Simulation summary

- SrYGa$_{3}$O$_{7}$ (space group Cmm2), mobile holes (h⁺): HSE06+SOC absolute Seebeck coefficient S(T = 600 K) at doping level N = 1e+18 cm⁻³ 784 μV K⁻¹, absolute Seebeck coefficient S(T = 600 K) at doping level N = 1e+19 cm⁻³ 585 μV K⁻¹, absolute Seebeck coefficient S(T = 600 K) at doping level N = 1e+20 cm⁻³ 387 μV K⁻¹, absolute Seebeck coefficient S(T = 600 K) at doping level N = 1e+21 cm⁻³ 191 μV K⁻¹
- Sb4Se3S3 (space group P21/m), electrons: HSE06+SOC absolute Seebeck coefficient S(T = 600 K) at doping level N = 1e+18 cm⁻³ -558 μV K⁻¹, absolute Seebeck coefficient S(T = 600 K) at doping level N = 1e+19 cm⁻³ -360 μV K⁻¹, absolute Seebeck coefficient S(T = 600 K) at doping level N = 1e+20 cm⁻³ -168 μV K⁻¹, absolute Seebeck coefficient S(T = 600 K) at doping level N = 1e+21 cm⁻³ -43 μV K⁻¹
- anti-ReO3 cuprous nitride, conduction-band electrons: HSE06+SOC absolute Seebeck coefficient S(T = 600 K) at doping level N = 1e+18 cm⁻³ -539 μV K⁻¹, absolute Seebeck coefficient S(T = 600 K) at doping level N = 1e+19 cm⁻³ -343 μV K⁻¹, absolute Seebeck coefficient S(T = 600 K) at doping level N = 1e+20 cm⁻³ -160 μV K⁻¹, absolute Seebeck coefficient S(T = 600 K) at doping level N = 1e+21 cm⁻³ -45 μV K⁻¹
- ZnPtF$_{6}$ (space group R$\bar{3}$), mobile holes (h⁺): HSE06+SOC (remark: The holes are so heavy that they may hop rather than move in bands, which the calculation assumes) absolute Seebeck coefficient S(T = 600 K) at doping level N = 1e+18 cm⁻³ 858 μV K⁻¹, absolute Seebeck coefficient S(T = 600 K) at doping level N = 1e+19 cm⁻³ 660 μV K⁻¹, absolute Seebeck coefficient S(T = 600 K) at doping level N = 1e+20 cm⁻³ 461 μV K⁻¹, absolute Seebeck coefficient S(T = 600 K) at doping level N = 1e+21 cm⁻³ 260 μV K⁻¹
- silver metaantimonate (AgSbO$_{3}$) (space group Fd$\bar{3}$m), mobile holes (h⁺): r2SCAN+SOC (remark: The undoped crystal's own electrons and holes change the coefficient by 10 μV/K or more up to 10¹⁸ per cm³ at 600 K and up to 10¹⁹ at 900 K, and the second set's often at heavier doping and lower temperature too. Those values, of which some even have their sign reversed, hang on the gap, and on giving electrons and holes the same relaxation time. r2SCAN usually makes a gap too narrow. HSE06 gives these bands a gap of 2.00 eV; The holes are so heavy that they may hop rather than move in bands, which the calculation assumes) absolute Seebeck coefficient S(T = 600 K) at doping level N = 1e+18 cm⁻³ 758 μV K⁻¹, absolute Seebeck coefficient S(T = 600 K) at doping level N = 1e+19 cm⁻³ 658 μV K⁻¹, absolute Seebeck coefficient S(T = 600 K) at doping level N = 1e+20 cm⁻³ 461 μV K⁻¹, absolute Seebeck coefficient S(T = 600 K) at doping level N = 1e+21 cm⁻³ 268 μV K⁻¹
- Sr$_{2}$Ca$_{3}$P$_{4}$ (space group P2$_{1}$/c), conduction-band electrons: r2SCAN+SOC (remark: The undoped crystal's own electrons and holes change the coefficient by 10 μV/K or more up to 10¹⁸ per cm³ at 900 K, and the second set's often at heavier doping and lower temperature too. Those values hang on the gap, and on giving electrons and holes the same relaxation time. r2SCAN usually makes a gap too narrow. HSE06 gives these bands a gap of 1.53 eV) absolute Seebeck coefficient S(T = 600 K) at doping level N = 1e+18 cm⁻³ -760 μV K⁻¹, absolute Seebeck coefficient S(T = 600 K) at doping level N = 1e+19 cm⁻³ -562 μV K⁻¹, absolute Seebeck coefficient S(T = 600 K) at doping level N = 1e+20 cm⁻³ -363 μV K⁻¹, absolute Seebeck coefficient S(T = 600 K) at doping level N = 1e+21 cm⁻³ -160 μV K⁻¹
- CuMg$_{14}$AlO$_{16}$ (space group P4/mmm), mobile holes (h⁺): HSE06+SOC absolute Seebeck coefficient S(T = 600 K) at doping level N = 1e+18 cm⁻³ 716 μV K⁻¹, absolute Seebeck coefficient S(T = 600 K) at doping level N = 1e+19 cm⁻³ 518 μV K⁻¹, absolute Seebeck coefficient S(T = 600 K) at doping level N = 1e+20 cm⁻³ 318 μV K⁻¹, absolute Seebeck coefficient S(T = 600 K) at doping level N = 1e+21 cm⁻³ 106 μV K⁻¹
- Ba$_{2}$CaPd$_{3}$O$_{6}$ (space group Fmmm), conduction-band electrons: r2SCAN+SOC absolute Seebeck coefficient S(T = 600 K) at doping level N = 1e+18 cm⁻³ -786 μV K⁻¹, absolute Seebeck coefficient S(T = 600 K) at doping level N = 1e+19 cm⁻³ -587 μV K⁻¹, absolute Seebeck coefficient S(T = 600 K) at doping level N = 1e+20 cm⁻³ -388 μV K⁻¹, absolute Seebeck coefficient S(T = 600 K) at doping level N = 1e+21 cm⁻³ -187 μV K⁻¹
- AgAl(SO4)2 (space group C2/m), electrons: HSE06+SOC absolute Seebeck coefficient S(T = 600 K) at doping level N = 1e+18 cm⁻³ -519 μV K⁻¹, absolute Seebeck coefficient S(T = 600 K) at doping level N = 1e+19 cm⁻³ -323 μV K⁻¹, absolute Seebeck coefficient S(T = 600 K) at doping level N = 1e+20 cm⁻³ -143 μV K⁻¹
- La4Ge3 (space group I-43d), electrons: HSE06+SOC absolute Seebeck coefficient S(T = 600 K) at doping level N = 1e+18 cm⁻³ 17 μV K⁻¹, absolute Seebeck coefficient S(T = 600 K) at doping level N = 1e+19 cm⁻³ 5 μV K⁻¹, absolute Seebeck coefficient S(T = 600 K) at doping level N = 1e+20 cm⁻³ -77 μV K⁻¹, absolute Seebeck coefficient S(T = 600 K) at doping level N = 1e+21 cm⁻³ -99 μV K⁻¹
- S (space group P3221), electrons: HSE06+SOC absolute Seebeck coefficient S(T = 600 K) at doping level N = 1e+18 cm⁻³ -670 μV K⁻¹, absolute Seebeck coefficient S(T = 600 K) at doping level N = 1e+19 cm⁻³ -472 μV K⁻¹, absolute Seebeck coefficient S(T = 600 K) at doping level N = 1e+20 cm⁻³ -276 μV K⁻¹, absolute Seebeck coefficient S(T = 600 K) at doping level N = 1e+21 cm⁻³ -96 μV K⁻¹
- Y$_{2}$ZnS$_{4}$ (space group Pnma), conduction-band electrons: HSE06+SOC absolute Seebeck coefficient S(T = 600 K) at doping level N = 1e+18 cm⁻³ -647 μV K⁻¹, absolute Seebeck coefficient S(T = 600 K) at doping level N = 1e+19 cm⁻³ -450 μV K⁻¹, absolute Seebeck coefficient S(T = 600 K) at doping level N = 1e+20 cm⁻³ -261 μV K⁻¹, absolute Seebeck coefficient S(T = 600 K) at doping level N = 1e+21 cm⁻³ -95 μV K⁻¹
- lithium zinc chloride (Li$_{2}$ZnCl$_{4}$) (space group Fd$\bar{3}$m), conduction-band electrons: r2SCAN+SOC absolute Seebeck coefficient S(T = 600 K) at doping level N = 1e+18 cm⁻³ -494 μV K⁻¹, absolute Seebeck coefficient S(T = 600 K) at doping level N = 1e+19 cm⁻³ -300 μV K⁻¹, absolute Seebeck coefficient S(T = 600 K) at doping level N = 1e+20 cm⁻³ -140 μV K⁻¹
- PtSnS$_{4}$ (space group C2/m), mobile holes (h⁺): HSE06+SOC absolute Seebeck coefficient S(T = 600 K) at doping level N = 1e+18 cm⁻³ 619 μV K⁻¹, absolute Seebeck coefficient S(T = 600 K) at doping level N = 1e+19 cm⁻³ 421 μV K⁻¹, absolute Seebeck coefficient S(T = 600 K) at doping level N = 1e+20 cm⁻³ 230 μV K⁻¹, absolute Seebeck coefficient S(T = 600 K) at doping level N = 1e+21 cm⁻³ 77 μV K⁻¹
- Sn$_{5}$O$_{2}$(PO$_{4}$)$_{2}$ (space group P$\bar{1}$), mobile holes (h⁺): r2SCAN+SOC absolute Seebeck coefficient S(T = 600 K) at doping level N = 1e+18 cm⁻³ 695 μV K⁻¹, absolute Seebeck coefficient S(T = 600 K) at doping level N = 1e+19 cm⁻³ 497 μV K⁻¹, absolute Seebeck coefficient S(T = 600 K) at doping level N = 1e+20 cm⁻³ 302 μV K⁻¹, absolute Seebeck coefficient S(T = 600 K) at doping level N = 1e+21 cm⁻³ 130 μV K⁻¹
- marcasite-type ruthenium ditelluride, conduction-band electrons: r2SCAN+SOC (remark: The undoped crystal's own electrons and holes change the coefficient by 10 μV/K or more up to 10¹⁹ per cm³ at 600 K and up to 10¹⁹ at 900 K, and the second set's often at heavier doping and lower temperature too. Those values, of which some even have their sign reversed, hang on the gap, and on giving electrons and holes the same relaxation time. r2SCAN usually makes a gap too narrow. HSE06 gives these bands a gap of 0.97 eV) absolute Seebeck coefficient S(T = 600 K) at doping level N = 1e+18 cm⁻³ -188 μV K⁻¹, absolute Seebeck coefficient S(T = 600 K) at doping level N = 1e+19 cm⁻³ -444 μV K⁻¹, absolute Seebeck coefficient S(T = 600 K) at doping level N = 1e+20 cm⁻³ -272 μV K⁻¹, absolute Seebeck coefficient S(T = 600 K) at doping level N = 1e+21 cm⁻³ -133 μV K⁻¹
- Ba$_{2}$Sr(PO$_{4}$)$_{2}$ (space group R$\bar{3}$m), mobile holes (h⁺): HSE06+SOC absolute Seebeck coefficient S(T = 600 K) at doping level N = 1e+18 cm⁻³ 771 μV K⁻¹, absolute Seebeck coefficient S(T = 600 K) at doping level N = 1e+19 cm⁻³ 573 μV K⁻¹, absolute Seebeck coefficient S(T = 600 K) at doping level N = 1e+20 cm⁻³ 376 μV K⁻¹, absolute Seebeck coefficient S(T = 600 K) at doping level N = 1e+21 cm⁻³ 186 μV K⁻¹
- Na$_{2}$PtC$_{2}$ (space group P$\bar{3}$m1), conduction-band electrons: HSE06+SOC absolute Seebeck coefficient S(T = 600 K) at doping level N = 1e+18 cm⁻³ -469 μV K⁻¹, absolute Seebeck coefficient S(T = 600 K) at doping level N = 1e+19 cm⁻³ -294 μV K⁻¹, absolute Seebeck coefficient S(T = 600 K) at doping level N = 1e+20 cm⁻³ -123 μV K⁻¹
- YScO3 (space group R-3), holes: HSE06+SOC absolute Seebeck coefficient S(T = 600 K) at doping level N = 1e+18 cm⁻³ 870 μV K⁻¹, absolute Seebeck coefficient S(T = 600 K) at doping level N = 1e+19 cm⁻³ 672 μV K⁻¹, absolute Seebeck coefficient S(T = 600 K) at doping level N = 1e+20 cm⁻³ 473 μV K⁻¹, absolute Seebeck coefficient S(T = 600 K) at doping level N = 1e+21 cm⁻³ 275 μV K⁻¹
- Ba$_{2}$InAlO$_{5}$ (space group P6$_{3}$/mmc), conduction-band electrons: HSE06+SOC absolute Seebeck coefficient S(T = 600 K) at doping level N = 1e+18 cm⁻³ -486 μV K⁻¹, absolute Seebeck coefficient S(T = 600 K) at doping level N = 1e+19 cm⁻³ -291 μV K⁻¹, absolute Seebeck coefficient S(T = 600 K) at doping level N = 1e+20 cm⁻³ -117 μV K⁻¹
- cadmium hexacyanoruthenate(II) (Cd$_{2}$Ru(CN)$_{6}$) (space group P$\bar{3}$1m), conduction-band electrons: r2SCAN+SOC absolute Seebeck coefficient S(T = 600 K) at doping level N = 1e+18 cm⁻³ -572 μV K⁻¹, absolute Seebeck coefficient S(T = 600 K) at doping level N = 1e+19 cm⁻³ -376 μV K⁻¹, absolute Seebeck coefficient S(T = 600 K) at doping level N = 1e+20 cm⁻³ -197 μV K⁻¹, absolute Seebeck coefficient S(T = 600 K) at doping level N = 1e+21 cm⁻³ -106 μV K⁻¹
- La2O2(O2) (space group C2/m), holes: HSE06+SOC absolute Seebeck coefficient S(T = 600 K) at doping level N = 1e+18 cm⁻³ 783 μV K⁻¹, absolute Seebeck coefficient S(T = 600 K) at doping level N = 1e+19 cm⁻³ 585 μV K⁻¹, absolute Seebeck coefficient S(T = 600 K) at doping level N = 1e+20 cm⁻³ 389 μV K⁻¹, absolute Seebeck coefficient S(T = 600 K) at doping level N = 1e+21 cm⁻³ 208 μV K⁻¹
- La$_{2}$Pt$_{2}$O$_{7}$ (space group Fd$\bar{3}$m), mobile holes (h⁺): r2SCAN+SOC (remark: The undoped crystal's own electrons and holes change the coefficient by 10 μV/K or more up to 10¹⁹ per cm³ at 900 K, and the second set's often at heavier doping and lower temperature too. Those values, of which some even have their sign reversed, hang on the gap, and on giving electrons and holes the same relaxation time. r2SCAN usually makes a gap too narrow. HSE06 gives these bands a gap of 2.43 eV; The holes are so heavy that they may hop rather than move in bands, which the calculation assumes) absolute Seebeck coefficient S(T = 600 K) at doping level N = 1e+18 cm⁻³ 858 μV K⁻¹, absolute Seebeck coefficient S(T = 600 K) at doping level N = 1e+19 cm⁻³ 661 μV K⁻¹, absolute Seebeck coefficient S(T = 600 K) at doping level N = 1e+20 cm⁻³ 463 μV K⁻¹, absolute Seebeck coefficient S(T = 600 K) at doping level N = 1e+21 cm⁻³ 264 μV K⁻¹
- K$_{2}$PdP$_{2}$ (space group Cmcm), mobile holes (h⁺): HSE06+SOC absolute Seebeck coefficient S(T = 600 K) at doping level N = 1e+18 cm⁻³ 739 μV K⁻¹, absolute Seebeck coefficient S(T = 600 K) at doping level N = 1e+19 cm⁻³ 540 μV K⁻¹, absolute Seebeck coefficient S(T = 600 K) at doping level N = 1e+20 cm⁻³ 342 μV K⁻¹, absolute Seebeck coefficient S(T = 600 K) at doping level N = 1e+21 cm⁻³ 146 μV K⁻¹
- Ca$_{3}$La$_{4}$O$_{9}$ (space group R3), mobile holes (h⁺): r2SCAN+SOC absolute Seebeck coefficient S(T = 600 K) at doping level N = 1e+18 cm⁻³ 768 μV K⁻¹, absolute Seebeck coefficient S(T = 600 K) at doping level N = 1e+19 cm⁻³ 569 μV K⁻¹, absolute Seebeck coefficient S(T = 600 K) at doping level N = 1e+20 cm⁻³ 371 μV K⁻¹, absolute Seebeck coefficient S(T = 600 K) at doping level N = 1e+21 cm⁻³ 175 μV K⁻¹
- SrAs (space group P$\bar{6}$2m), conduction-band electrons: r2SCAN+SOC (remark: The undoped crystal's own electrons and holes change the coefficient by 10 μV/K or more up to 10¹⁹ per cm³ at 600 K and up to 10¹⁹ at 900 K, and the second set's often at heavier doping and lower temperature too. Those values hang on the gap, and on giving electrons and holes the same relaxation time. r2SCAN usually makes a gap too narrow. HSE06 gives these bands a gap of 0.55 eV) absolute Seebeck coefficient S(T = 600 K) at doping level N = 1e+18 cm⁻³ -238 μV K⁻¹, absolute Seebeck coefficient S(T = 600 K) at doping level N = 1e+19 cm⁻³ -296 μV K⁻¹, absolute Seebeck coefficient S(T = 600 K) at doping level N = 1e+20 cm⁻³ -154 μV K⁻¹, absolute Seebeck coefficient S(T = 600 K) at doping level N = 1e+21 cm⁻³ -68 μV K⁻¹
- LaInTe$_{2}$ (space group Amm2), mobile holes (h⁺): HSE06+SOC absolute Seebeck coefficient S(T = 600 K) at doping level N = 1e+18 cm⁻³ 163 μV K⁻¹, absolute Seebeck coefficient S(T = 600 K) at doping level N = 1e+19 cm⁻³ 311 μV K⁻¹, absolute Seebeck coefficient S(T = 600 K) at doping level N = 1e+20 cm⁻³ 142 μV K⁻¹
- Sr$_{5}$P$_{3}$F (space group P6$_{3}$/mcm), mobile holes (h⁺): HSE06+SOC absolute Seebeck coefficient S(T = 600 K) at doping level N = 1e+18 cm⁻³ 418 μV K⁻¹, absolute Seebeck coefficient S(T = 600 K) at doping level N = 1e+19 cm⁻³ 227 μV K⁻¹, absolute Seebeck coefficient S(T = 600 K) at doping level N = 1e+20 cm⁻³ 82 μV K⁻¹
- barium yttrium oxide (BaY$_{2}$O$_{4}$) (space group Pnma), mobile holes (h⁺): HSE06+SOC absolute Seebeck coefficient S(T = 600 K) at doping level N = 1e+18 cm⁻³ 766 μV K⁻¹, absolute Seebeck coefficient S(T = 600 K) at doping level N = 1e+19 cm⁻³ 568 μV K⁻¹, absolute Seebeck coefficient S(T = 600 K) at doping level N = 1e+20 cm⁻³ 370 μV K⁻¹, absolute Seebeck coefficient S(T = 600 K) at doping level N = 1e+21 cm⁻³ 180 μV K⁻¹
- Ca2MgSbN (space group P4/mmm), holes: r2SCAN+SOC (remark: The undoped crystal's own electrons and holes change the coefficient by 10 μV/K or more up to 10¹⁹ per cm³ at 300 K, up to 10¹⁹ at 600 K and up to 10²⁰ at 900 K, and the second set's often at heavier doping and lower temperature too. Those values hang on the gap, and on giving electrons and holes the same relaxation time. r2SCAN usually makes a gap too narrow. HSE06 gives these bands a gap of 0.05 eV) absolute Seebeck coefficient S(T = 600 K) at doping level N = 1e+18 cm⁻³ 37 μV K⁻¹, absolute Seebeck coefficient S(T = 600 K) at doping level N = 1e+19 cm⁻³ 91 μV K⁻¹, absolute Seebeck coefficient S(T = 600 K) at doping level N = 1e+20 cm⁻³ 89 μV K⁻¹
- Ge2Sb2Te5 (space group Cm), holes: HSE06+SOC absolute Seebeck coefficient S(T = 600 K) at doping level N = 1e+18 cm⁻³ -35 μV K⁻¹, absolute Seebeck coefficient S(T = 600 K) at doping level N = 1e+19 cm⁻³ -27 μV K⁻¹, absolute Seebeck coefficient S(T = 600 K) at doping level N = 1e+20 cm⁻³ 52 μV K⁻¹, absolute Seebeck coefficient S(T = 600 K) at doping level N = 1e+21 cm⁻³ 76 μV K⁻¹
- NH$_{4}$Ge$_{3}$O$_{4}$(BO$_{4}$) (space group P$\bar{1}$), conduction-band electrons: HSE06+SOC absolute Seebeck coefficient S(T = 600 K) at doping level N = 1e+18 cm⁻³ -493 μV K⁻¹, absolute Seebeck coefficient S(T = 600 K) at doping level N = 1e+19 cm⁻³ -298 μV K⁻¹, absolute Seebeck coefficient S(T = 600 K) at doping level N = 1e+20 cm⁻³ -124 μV K⁻¹